Simulation summary

Ge$_{6}$C in C2/m, germanium-site phosphorus (PGe) (site 5 of 6), 1 out of 24 | PBEsol | electronic density of states near the Fermi level (within about 0.4 eV): 0.111 states/eV per atom
TaVMn in Imma, neutral V-on-Ta antisite, 36-atom cell | LDA (VWN) (remark: doubtful: the cells may be in different spin or electronic states, so their differences needn't come from the stated change) | electronic density of states near the Fermi level (within about 0.4 eV): 1.145 states/eV per atom
Co$_{3}$Pd$_{2}$CuSe$_{8}$ in R3m, palladium-site platinum (PtPd) (4-fold site), 1 out of 4 | vdW-DF-cx | electronic density of states near the Fermi level (within about 0.4 eV): 0.533 states/eV per atom
FePdSb$_{4}$ in P2$_{1}$/c | TM | electronic density of states near the Fermi level (within about 0.4 eV): 0.620 states/eV per atom